Calculated properties

Nb2BaNaO6 [Fm-3m] by Meep, on r²SCAN → extinction ratio of the wire-grid polarizer at 248 nm 23.2 dB, TM transmittance of the wire grid at 248 nm 50 %
WLuB4 [Pbam] by Meep, on r²SCAN with the gap of HSE06 → extinction ratio of the wire-grid polarizer at 248 nm 40.5 dB, TM transmittance of the wire grid at 248 nm 42 %